Computed values

When the neutral Ru vacancy (next to 1 Ag, 7 Al, 2 Co and 4 Ru) in Ru₃CoAgAl₅ (#8) (supercell size: 30 atoms, reference: pure elements) is calculated with r²SCAN, the E_f is 2.18 eV.

When the neutral Cu vacancy in Ac₂CoCuO₆ (#12) (supercell size: 40 atoms, reference: pure elements) is calculated with r²SCAN (remark: doubtful: the cell isn't fully relaxed), the E_f is 1.92 eV.

We ran SevenNet-l3i5 (machine-learned potential) on a neutral Hf-on-Rh antisite in MgHfRh₄Zn₂ (#123) (supercell size: 32 atoms, reference: pure elements) and found that its E_f is 1.24 eV.

When the neutral Al vacancy (5-fold site) in Ba₂Au₂Al₆Si₃ (#107) (supercell size: 26 atoms, reference: pure elements) is calculated with vdW-DF2 (remark: doubtful: it includes the strain energy of another functional's geometry), the E_f is 0.02 eV.

We ran r²SCAN+rVV10 on the neutral Ni vacancy (4-fold site) in Ca₂Ni₃GaGe₄ (#115) (supercell size: 30 atoms, reference: pure elements) and found that its E_f is 0.68 eV.

We ran HSE06 on a neutral Zn-on-Zr antisite in Zr₄ZnGa (#124) (supercell size: 24 atoms, reference: pure elements) (remark: doubtful: it includes the strain energy of another functional's geometry) and found that its E_f is 0.74 eV.

We ran HSE06 on a neutral Si vacancy in Ti3Cr2Si3 (P63/mcm) (32-atom cell, from the pure elements) (remark: doubtful: it includes the strain energy of another functional's geometry) and found that its E_f is 3.71 eV.

When a neutral Ag vacancy (next to 4 Ag and 8 Pt) in Pt5Ag3 (Cmmm) (32-atom cell, Pt-rich) is calculated with r²SCAN, the E_f is 0.96 eV.

When the neutral Br vacancy in a sheet of YHBrI (supercell size: 36 atoms, reference: pure elements) is calculated with PBEsol, the E_f is 3.76 eV.

When a neutral Pt-on-Si antisite in YPtSi (#62) (supercell size: 24 atoms, reference: pure elements) is calculated with PBEsol, the E_f is 0.57 eV.

When the neutral Ru vacancy in NbRuFePt (#47) (supercell size: 32 atoms, reference: pure elements) is calculated with r²SCAN+rVV10 (remark: doubtful: it includes the strain energy of another functional's geometry), the E_f is 2.11 eV.

We ran r²SCAN on a neutral Zr-on-In antisite in Zr8In2C3N3 (P-3m1) (48-atom cell, from the pure elements) and found that its E_f is 1.55 eV.

We ran r²SCAN on a neutral La-on-Sr antisite in SrLa₂Ag (#99) (supercell size: 32 atoms, reference: pure elements) and found that its E_f is 0.02 eV.

We ran MACE-MPA-0 (machine-learned potential) on the neutral N vacancy (next to 2 Ge and 2 Si) in HfGe₂Si₃N₈ (#12) (supercell size: 56 atoms, reference: pure elements) and found that its E_f is 2.69 eV.

When a neutral Ga-on-Sb antisite (site 3 of 4) in InGa4AlSb6 (Cm) (36-atom cell, from the pure elements) is calculated with HSE06 (remark: doubtful: it includes the strain energy of another functional's geometry), the E_f is 1.85 eV.

When a neutral Au-on-Fe antisite in Sc2FeAu (P4/mmm) (32-atom cell, from the pure elements) is calculated with HSE06 (remark: doubtful: it includes the strain energy of another functional's geometry), the E_f is -1.64 eV.

We ran TM on a neutral Pt-on-S antisite (site 2 of 4) in NbSnPt₂S₈ (#12) (supercell size: 24 atoms, reference: pure elements) (remark: doubtful: it includes the strain energy of another functional's geometry) and found that its E_f is 1.58 eV.

When the neutral Se vacancy (site 1 of 5) in TaW₃S₃Se₅ (#8) (supercell size: 24 atoms, reference: pure elements) is calculated with optB88-vdW (remark: doubtful: it includes the strain energy of another functional's geometry), the E_f is 3.08 eV.

When a neutral Fe-on-Mg antisite in MgFe2 (P63/mmc) (36-atom cell, Mg-rich) is calculated with r²SCAN, the E_f is 0.16 eV.

We ran MS-B86bl on a neutral Al-on-Cr antisite in CrCuAl₂ (#123) (supercell size: 32 atoms, reference: pure elements) (remark: doubtful: it includes the strain energy of another functional's geometry) and found that its E_f is 0.94 eV.

When the neutral W vacancy (site 1 of 2) in W₂MoAl₃N₆ (#156) (supercell size: 48 atoms, reference: pure elements) is calculated with PET-OMat-S (machine-learned potential), the E_f is 1.67 eV.

When neutral interstitial Hf in MgY₂HfO₆ (#146) (supercell size: 40 atoms, reference: pure elements) is calculated with r²SCAN, the E_f is 6.42 eV.

When the neutral Sc vacancy in Sc₃Ir₂In₃ (#189) (supercell size: 24 atoms, reference: pure elements) is calculated with r²SCAN (remark: doubtful), the E_f is 3.94 eV.

When a neutral C vacancy (site 1 of 3) in Ta3Nb2C5 (Immm) (50-atom cell, from the pure elements) is calculated with HSE06 (remark: doubtful: it includes the strain energy of another functional's geometry), the E_f is 0.40 eV.

When a neutral Ca-on-Sn antisite in K₂CaSnO₄ (#10) (supercell size: 32 atoms, reference: pure elements) is calculated with HSE06 (remark: doubtful: it includes the strain energy of another functional's geometry), the E_f is 1.90 eV.

We ran SevenNet-l3i5 (machine-learned potential) on the neutral Sr vacancy in SrRh₂P₂ (#139) (supercell size: 25 atoms, reference: pure elements) and found that its E_f is 2.01 eV.

When the neutral Au vacancy (site 4 of 5) in Au₁₂Cu₃Zn (#123) (supercell size: 32 atoms, reference: pure elements) is calculated with PET-OMAD-S (machine-learned potential), the E_f is 0.80 eV.

We ran r²SCAN on the neutral Co vacancy (site 2 of 2) in Co₂Pt (#62) (supercell size: 24 atoms, chemical potential limit: Co-rich) and found that its E_f is 1.33 eV.

When a neutral Th vacancy in Rb2CaThSe4 (P2/m) (32-atom cell, from the pure elements) is calculated with HSE06 (remark: doubtful: it includes the strain energy of another functional's geometry), the E_f is 11.09 eV.

When a neutral Sb interstitial in Sc5Sb4Se (Immm) (30-atom cell, from the pure elements) is calculated with r²SCAN, the E_f is 3.34 eV.

When the neutral C vacancy (site 1 of 2) in Ti₄C₃O (#65) (supercell size: 32 atoms, reference: pure elements) is calculated with r²SCAN, the E_f is 2.27 eV.

We ran PBEsol on a neutral interstitial O atom in Y₆RuI₁₀ (#2) (supercell size: 34 atoms, reference: pure elements) and found that its E_f is -4.85 eV.